Computed values

With DFT (PBE), we obtain for the (101) ordered Sr0.5Ba0.5H2 surface (space group P4/mmm, no. 123) (slab thickness = 14.1 Å) a film thickness t from the outermost nuclear positions of 12.21 angstrom and a minimum interatomic distance of 2.522 angstrom.

With DFT (PBE), we obtain for the (001) rutile-type MgH2 surface (slab thickness = 12.0 Å) a film thickness t from the outermost nuclear positions of 10.77 angstrom and a minimum interatomic distance of 1.834 angstrom.

Calculations on the (110) delta-TiH2 surface (slab thickness = 14.1 Å) with DFT (PBE) yield a film thickness t from the outermost nuclear positions of 12.61 angstrom and a minimum interatomic distance of 1.793 angstrom.

With DFT (PBEsol), we obtain for the (11-20) surface of YSeH (space group P-6m2) (5.7 Å film) a film thickness t from the outermost nuclear positions of 4.061 angstrom and a minimum interatomic distance of 2.030 angstrom.

With DFT (PBE), we obtain for the (010) surface of HFeSe2 (space group Pnnm) (5.9 Å film) (remark: doubtful) a film thickness t from the outermost nuclear positions of 5.615 angstrom.

Calculations on the (110) LiCuH2 surface (space group I-42d, no. 122) (slab thickness = 4.5 Å) with DFT (PBE) yield a film thickness t from the outermost nuclear positions of 3.536 angstrom and a minimum interatomic distance of 1.594 angstrom.

With DFT (PBEsol), we obtain for the (010) KHS surface (space group P2_1/m, no. 11) (slab thickness = 9.7 Å) a film thickness t from the outermost nuclear positions of 8.421 angstrom and a minimum interatomic distance of 1.362 angstrom.

Calculations on the (010) ordered LiCl0.75Br0.25 surface (space group C2/m, no. 12) (slab thickness = 7.3 Å) with DFT (PBEsol) yield a film thickness t from the outermost nuclear positions of 5.996 angstrom.